Simulation summary

rev-vdW-DF2 predicts that CH3CH2OH* → CH2CH2OH* + H* on Rh(111) has a C-H separation at the saddle point for the dissociating bond of 1.50 Å, a rigid-slab imaginary frequency at the first-order saddle point, given as a positive number of 899 cm^-1, a net Bader charge on the adsorbate in the activated complex of 0.02 e and a zero-point energy correction to the forward activation energy of -0.14 eV.
r²SCAN on r²SCAN+rVV10 geometries gives intact adsorbed Pt(MeCp)Me3 on clean (0001)-oriented α-Al2O3 surface (surface coverage 0.73 nm⁻²) an adsorption-induced vacuum level shift ΔE_vac (relative to the surface without adsorbate) of -0.43 eV.
BEEF-vdW on rescaled rev-vdW-DF2 geometries gives F in place of one Ni atom in the top plane of the Ni-terminated δ-Ni2Si(100) surface (axes b < a < c, F relaxes off the site) (remark: the same calculation in rev-vdW-DF2 missed its lab check on pure metals; the clean slab may be magnetic) a substitutional defect formation energy E_f (F source: gaseous HF − ½ H2, Ni sink: ferromagnetic solid Ni) of -0.74 eV.
HSE06-D3//r²SCAN+rVV10 gives HCOOH on amorphous Si3N4 bearing NH2 and NH at 4.3 and 4.3 per nm², respectively (0.86 intact molecules per nm²) (remark: not checked against measurements; one small patch, and a learned potential made the glass; the surface is metastable, as it has a lower form) an adsorption energy (negative if bound) of -1.04 eV.
r²SCAN on r²SCAN+rVV10 geometries predicts that the reaction Si-O + HF → Si-F + H-O of one molecule with one Si-O bond in a-SiOₓ (x = 1.5, Si44O66 model) (lowest value found among bonds of this type) (remark: barely checked against measurements; the glass is a bond-switching model; probably about 0.2 eV too low, to judge by coupled cluster on molecules) has a transition-state energy relative to the gas-phase molecule and pristine glass of 0.35 eV.
rev-vdW-DF2//r²SCAN+rVV10 predicts that the reaction SiH(NMe2)3 → Si(NMe2)3* + H* (SiH(NMe2)3 = tris(dimethylamino)silane) at a full inhibitor layer of aniline (bound by aniline → C6H6N* + ½ H2; 2.0 per nm²) on pristine W(110) (1.48 nm² supercell) (remark: not checked against measurements) has a ΔETS (vs. separated reactants) of -0.19 eV and a reaction energy to the adsorbed products, relative to the separated reactants of -0.63 eV.
HISS gives interstitial H in amorphous In-Ga-Zn oxide (In:Ga:Zn = 2:3:1) (174-atom sample no. 7) (remark: a learned potential made the glass; the activation energy is too high, to judge by measurements) a long-range migration enthalpy Em from the ground-state site, q = +1 of 1.58 eV.
r²SCAN ΔSCF on r²SCAN+rVV10 geometries predicts that a C atom (bonded to 4 C; C-C 1.51 to 1.54 Å) of gaseous 2,2,6,6-tetramethyl-3,5-heptanedione (enol) (Hthd) (isolated, in vacuum) has a binding energy Eb of the carbon 1s level with respect to the vacuum level on a scale anchored to one measured peak of 290.98 eV, a C 1s CLS relative to C coordinated to 4 H in an isolated CH4 molecule of 0.14 eV, an initial-state component of the C 1s binding energy shift with respect to C coordinated by 4 H atoms in gaseous CH4 of 1.44 eV and a final-state contribution to the C 1s core-level shift relative to C bonded to 4 H in gas-phase CH4 of -1.30 eV.
r²SCAN+rVV10 predicts that an MFM capacitor at V = 0 (film: Pca21 Hf0.5Zr0.5O2 (001), both electrodes: W (110)) (8 cation planes thick, ordered alloy, bcc W strained to fit the film, abrupt single-domain model, polarization counted from cubic fluorite, with Y in place of all the outermost cations and 1/2 O removed for each outermost cation at its top interface, at the bottom electrode) (remark: this method missed its lab check; includes any change in the interface's bonding) has a change in electron Schottky barrier height on polarization reversal (P away from minus toward the electrode) of -0.54 eV, a change in electron Schottky barrier height on polarization reversal, scaled to a thick film (P away from minus toward the electrode) of -0.61 eV and an effective screening length of the electrodes of -0.049 Å.
HISS gives a self-trapped hole center in the peroxide configuration (q = +2) in amorphous In-Ga-Zn oxide (4:2:3 cation ratio) (on atoms up to a few Å from a valence-band-edge O atom initially bound to Zn at 1.93 and 2.02 Å and to In at 2.06 Å) (remark: a learned potential made the glass; not checked against measurements, and a related check on crystals missed; one site in one model) a trap depth Ec − Et (2+/0) of 1.94 eV and a trap level Et − Ev (2+/0) of 1.24 eV.
LDA on r²SCAN+rVV10 geometries predicts that a free-standing (001) film of 2 cation layers cut from brookite (Pbca) TiO2 (indexed on a 9.2 × 5.4 × 5.1 Å cell, bare) (remark: not checked against measurements; the film left that phase as it relaxed, and what it became depends on the search; these methods wrongly put other TiO2 phases below rutile) has an E − E_bulk(rutile, P42/mnm) of 680.6 meV per cation.
rev-vdW-DF2 predicts that cyclo[CH2CH2CH2CHCH2CH2CHCH] adsorbed on Cu(111) has a nearest surface Cu distance from adsorbate C of 2.08 Å and a longest intra-adsorbate C-C bond length of 1.54 Å.
HSE06 hybrid DFT gives Ag at the In position in bixbyite In2O3 (Wyckoff position 24d, coordinated by 6 O at an average distance of 2.19 Å) a distance between Ag and its nearest neighbor O in the +2 charge state of 1.98 Å, an Ag off-site displacement, q = +2 of 0.09 Å, a distance between Ag and its nearest neighbor O in the +1 charge state of 2.00 Å, an Ag off-site displacement, q = +1 of 0.06 Å, a distance between Ag and its nearest neighbor O in the 0 charge state of 1.98 Å and an Ag off-site displacement, q = 0 of 0.16 Å.
optB88-vdW//r²SCAN+rVV10 gives the reaction O-H* + HfCp(NMe2)3 → O-Hf(C5H5)(NMe2)2* + HNMe2 (HfCp(NMe2)3 = (cyclopentadienyl)tris(dimethylamido)hafnium) at a full inhibitor layer of pyrrole (bound by pyrrole + OH* → C4H4N* + H2O; 3.3 per nm²), less one molecule per cell, on a-HfO2 with a surface OH coverage of 6.7 per nm² (1.19 nm² supercell) (remark: not checked against measurements; one patch of a glass that a learned potential made; the separated products may be too high) an energy of the separated products relative to the separated reactants of -1.26 eV.
HSE06 hybrid DFT predicts that oxygen vacancy near the a-HfO2/a-SiO2 interface (within a-SiO2, 3.1 Å beyond interface 1, first shell of 2 Si) (remark: one site in one model; this method missed its lab check) has an isotropic hyperfine coupling constant A_iso of the 29Si nucleus with the most spin density, charge state +1 of -1156.3 MHz.
RPBE//rev-vdW-DF2 predicts that Al(EtCp)(CH3)2 adsorbed on Al/Ir-terminated IrAl(110) (remark: the same calculation in rev-vdW-DF2 missed its lab check) has an adsorption energy E_ads (negative = bound) of -1.00 eV and a formation energy E_f with respect to solid aluminum and gaseous CH4 and H2 of 8.34 eV.